Crystal & Symmetry & Case & Functional & Remark & Surface energy [J m⁻²] \\
\hline
(10-11)-oriented mitrofanovite Pt$_3$Te$_4$ surface & R-3m & 10.3 Å thick & PBEsol & doubtful: it includes the strain energy of another functional's geometry & 0.96 \\
(111)-oriented L12 ZrIr$_3$ surface & Pm-3m & 6.9 Å thick & PET-OMat-S (machine-learned potential) & - & 2.19 \\
(100)-oriented orthorhombic TaNi$_3$ surface & - & 8.4 Å thick & WC & doubtful: it includes the strain energy of another functional's geometry & 2.54 \\
(110)-oriented ordered Hf$_{0.8}$Ti$_{0.2}$N surface & I4/mmm & 6.7 Å thick & r2SCAN & doubtful: it includes the strain energy of another functional's geometry & 1.56 \\